{"formula": "clean rutile SnO2 (110) surface", "case": "ordered monolayer of the carboxylic acid C12H22O2 (R-COOH → RCOO* + H*, R = undec-10-enyl, H* on a surface anion)", "xc": "r2SCAN+rVV10 on rev-vdW-DF2 geometries", "remark": "not checked against measurements; sensitive to the slab's thickness; a small difference, which magnifies errors; at one density or more, not every molecule is bonded to the surface; at one density or more, protons moved, so the layer isn't quite the equation's product", "ΔE_rxn per additional molecule for a coverage change from 3.11 to 4.66 nm⁻² (exothermic if negative) [eV]": -1.8}
{"formula": "clean wz-ZnO(10-10) surface", "case": "ordered monolayer of the sulfonic acid C6H6O3S (R-SO3H → RSO3* + H*, R = phenyl, H* on a surface anion)", "xc": "rev-vdW-DF2", "remark": "not checked against measurements; a small difference, which magnifies errors", "ΔE_rxn per additional molecule for a coverage change from 2.39 to 2.98 nm⁻² (exothermic if negative) [eV]": -2.7, "ΔE_rxn per additional molecule for a coverage change from 2.98 to 3.98 nm⁻² (exothermic if negative) [eV]": -2.0}
{"formula": "bare (0001) surface of θ-TaN ending in an Ta layer", "case": "ordered monolayer of the carboxylic acid C13H26O2 (R-COOH → RCOO* + ½ H2, R = dodecyl)", "xc": "r2SCAN+rVV10 on rev-vdW-DF2 geometries", "remark": "not checked against measurements; the uncoated surface has a lower, rebuilt form; a small difference, which magnifies errors; at one density or more, a carboxylate has bent over, and binds through its carbon too", "ΔE_rxn per additional molecule for a coverage change from 3.84 to 4.48 nm⁻² (exothermic if negative) [eV]": -3.5, "ΔE_rxn per additional molecule for a coverage change from 4.48 to 5.38 nm⁻² (exothermic if negative) [eV]": -1.7}
{"formula": "bare Al(111) substrate", "case": "ordered monolayer of the phosphonic acid C10H6F17O3P (R-PO(OH)2 → RPO3H* + ½ H2, R = 1H,1H,2H,2H-perfluorodecyl)", "xc": "r2SCAN+rVV10 on rev-vdW-DF2 geometries", "remark": "not checked against measurements; a thicker slab binds a little more weakly; a small difference, which magnifies errors", "ΔE_rxn per additional molecule for a coverage change from 2.42 to 2.90 nm⁻² (exothermic if negative) [eV]": -3.3, "ΔE_rxn per additional molecule for a coverage change from 2.90 to 3.63 nm⁻² (exothermic if negative) [eV]": -3.4}
{"formula": "bare α-Al2O3(1-102)", "case": "ordered monolayer of the phosphonic acid C10H6F17O3P (R-PO(OH)2 → RPO3H* + H*, R = 1H,1H,2H,2H-perfluorodecyl, H* on a surface anion)", "xc": "rev-vdW-DF2", "remark": "not checked against measurements; a small difference, which magnifies errors; at one density or more, protons moved, so the layer isn't quite the equation's product", "ΔE_rxn per additional molecule for a coverage change from 2.05 to 2.74 nm⁻² (exothermic if negative) [eV]": -4.7, "ΔE_rxn per additional molecule for a coverage change from 2.74 to 3.08 nm⁻² (exothermic if negative) [eV]": -4.5}
{"formula": "bare Ag(111) substrate", "case": "ordered monolayer of the phosphonic acid C12H11O3P (R-PO(OH)2 → RPO3H* + ½ H2, R = biphenyl-4-yl)", "xc": "rev-vdW-DF2", "remark": "not checked against measurements; a small difference, which magnifies errors", "ΔE_rxn per additional molecule for a coverage change from 3.47 to 3.97 nm⁻² (exothermic if negative) [eV]": -2.6, "ΔE_rxn per additional molecule for a coverage change from 3.97 to 4.63 nm⁻² (exothermic if negative) [eV]": -1.9}
{"formula": "clean NiAl(110) surface", "case": "ordered monolayer of the amine C8H19N (R-NH2 → RNH2*, R = octyl)", "xc": "optB88-vdW on rev-vdW-DF2 geometries", "remark": "not checked against measurements; a small difference, which magnifies errors", "ΔE_rxn per additional molecule for a coverage change from 3.46 to 4.33 nm⁻² (exothermic if negative) [eV]": -1.4}
{"formula": "clean β-Mo2N (001) surface", "case": "ordered monolayer of the carboxylic acid C13H26O2 (R-COOH → RCOO* + ½ H2, R = dodecyl)", "xc": "optB88-vdW on rev-vdW-DF2 geometries", "remark": "not checked against measurements; r2SCAN+rVV10's magnetism here may be an artefact; the uncoated surface has a lower, rebuilt form; a small difference, which magnifies errors", "ΔE_rxn per additional molecule for a coverage change from 3.69 to 5.54 nm⁻² (exothermic if negative) [eV]": -4.1}
{"formula": "bare (001)-oriented monoclinic ZrO2 surface", "case": "ordered monolayer of the amine C18H39N (R-NH2 → RNH2*, R = octadecyl)", "xc": "r2SCAN+rVV10 on rev-vdW-DF2 geometries", "remark": "not checked against measurements; the surface may rebuild to a lower form; a small difference, which magnifies errors; at one density or more, includes a rearrangement of the surface", "ΔE_rxn per additional molecule for a coverage change from 2.48 to 3.73 nm⁻² (exothermic if negative) [eV]": -3.1}
{"formula": "bare Ti(0001) substrate", "case": "ordered monolayer of the phosphonic acid C4H11O3P (R-PO(OH)2 → RPO3H* + ½ H2, R = butyl)", "xc": "BEEF-vdW on rev-vdW-DF2 geometries", "remark": "not checked against measurements; r2SCAN+rVV10's magnetism here may be an artefact; a small difference, which magnifies errors; at one density or more, without spin, though the layer may be magnetic", "ΔE_rxn per additional molecule for a coverage change from 3.85 to 4.49 nm⁻² (exothermic if negative) [eV]": -3.9}
{"formula": "bare Cu(100) substrate", "case": "ordered monolayer of the phosphonic acid C2H7O3P (R-PO(OH)2 → RPO3H* + ½ H2, R = ethyl)", "xc": "optB88-vdW on rev-vdW-DF2 geometries", "remark": "not checked against measurements; a small difference, which magnifies errors; at one density or more, a proton has passed between the heads, so the equation gives their average form", "ΔE_rxn per additional molecule for a coverage change from 4.51 to 5.26 nm⁻² (exothermic if negative) [eV]": -1.8}
{"formula": "bare CoSi2(111), ending in a Si-Co-Si trilayer", "case": "ordered monolayer of the carboxylic acid C7H6O2 (R-COOH → RCOO* + ½ H2, R = phenyl)", "xc": "rev-vdW-DF2", "remark": "not checked against measurements; a small difference, which magnifies errors", "ΔE_rxn per additional molecule for a coverage change from 3.28 to 4.10 nm⁻² (exothermic if negative) [eV]": -2.9}
{"formula": "clean ZrN(100) surface", "case": "ordered monolayer of the phosphonic acid C12H27O3P (R-PO(OH)2 → RPO3H* + ½ H2, R = dodecyl)", "xc": "optB88-vdW on rev-vdW-DF2 geometries", "remark": "not checked against measurements; a small difference, which magnifies errors", "ΔE_rxn per additional molecule for a coverage change from 3.18 to 3.82 nm⁻² (exothermic if negative) [eV]": -5.7, "ΔE_rxn per additional molecule for a coverage change from 3.82 to 4.77 nm⁻² (exothermic if negative) [eV]": -5.3}
{"formula": "bare Ir(111) substrate", "case": "ordered monolayer of the phosphonic acid C2H7O3P (R-PO(OH)2 → RPO3H* + ½ H2, R = ethyl)", "xc": "r2SCAN+rVV10 on rev-vdW-DF2 geometries", "remark": "not checked against measurements; a thicker slab probably binds a little more strongly; a small difference, which magnifies errors", "ΔE_rxn per additional molecule for a coverage change from 3.93 to 4.49 nm⁻² (exothermic if negative) [eV]": -1.2, "ΔE_rxn per additional molecule for a coverage change from 4.49 to 5.24 nm⁻² (exothermic if negative) [eV]": -1.7}
{"formula": "clean MgO(100) surface", "case": "ordered monolayer of the amine C4H11N (R-NH2 → RNH2*, R = butyl)", "xc": "BEEF-vdW on rev-vdW-DF2 geometries", "remark": "not checked against measurements; a small difference, which magnifies errors", "ΔE_rxn per additional molecule for a coverage change from 3.25 to 3.79 nm⁻² (exothermic if negative) [eV]": 0.1, "ΔE_rxn per additional molecule for a coverage change from 3.79 to 4.55 nm⁻² (exothermic if negative) [eV]": -1.2}
{"formula": "clean RuO2(110) surface", "case": "ordered monolayer of the phosphonic acid C12H27O3P (R-PO(OH)2 → RPO3H* + H*, R = dodecyl, H* on a surface anion)", "xc": "optB88-vdW on rev-vdW-DF2 geometries", "remark": "not checked against measurements; r2SCAN+rVV10's magnetism here may be an artefact; a small difference, which magnifies errors; at one density or more, a proton has passed between the heads, so the equation gives their average form; at one density or more, without spin, though the layer may be magnetic", "ΔE_rxn per additional molecule for a coverage change from 2.55 to 3.40 nm⁻² (exothermic if negative) [eV]": -3.2}
{"formula": "(110)-oriented silicon passivated with one hydrogen atom on each topmost atom", "case": "ordered monolayer of the alkyne C6H10 (Si-H* + R-C≡CH → Si-CH=CHR*, R = butyl)", "xc": "optB88-vdW on rev-vdW-DF2 geometries", "remark": "not checked against measurements; a small difference, which magnifies errors", "ΔE_rxn per additional molecule for a coverage change from 3.19 to 4.79 nm⁻² (exothermic if negative) [eV]": -2.3}
{"formula": "clean TiN(100) surface", "case": "ordered monolayer of the thiol C11H25NS (R-SH → RS* + ½ H2, R = 11-aminoundecyl)", "xc": "r2SCAN+rVV10 on rev-vdW-DF2 geometries", "remark": "not checked against measurements; a small difference, which magnifies errors", "ΔE_rxn per additional molecule for a coverage change from 3.20 to 3.74 nm⁻² (exothermic if negative) [eV]": -2.2, "ΔE_rxn per additional molecule for a coverage change from 3.74 to 4.48 nm⁻² (exothermic if negative) [eV]": -2.3}
{"formula": "bare Ru(0001)", "case": "ordered monolayer of the phosphonic acid C10H6F17O3P (R-PO(OH)2 → RPO3H* + ½ H2, R = 1H,1H,2H,2H-perfluorodecyl)", "xc": "BEEF-vdW on rev-vdW-DF2 geometries", "remark": "not checked against measurements; a small difference, which magnifies errors", "ΔE_rxn per additional molecule for a coverage change from 2.27 to 2.65 nm⁻² (exothermic if negative) [eV]": -3.5, "ΔE_rxn per additional molecule for a coverage change from 2.65 to 3.17 nm⁻² (exothermic if negative) [eV]": -3.0}
{"formula": "bare rutile TiO2(110)", "case": "ordered monolayer of the carboxylic acid C12H24O3 (R-COOH → RCOO* + H*, R = 11-hydroxyundecyl, H* on a surface anion)", "xc": "rev-vdW-DF2", "remark": "not checked against measurements; sensitive to the slab's thickness; a small difference, which magnifies errors", "ΔE_rxn per additional molecule for a coverage change from 2.61 to 3.49 nm⁻² (exothermic if negative) [eV]": -2.5}